When Fe2O3 (R-3c) is measured, the band gap is 2.1 eV (hematite, n-type). r2SCAN0 gives hematite (ferric oxide) a calculated band gap of 4.90 eV.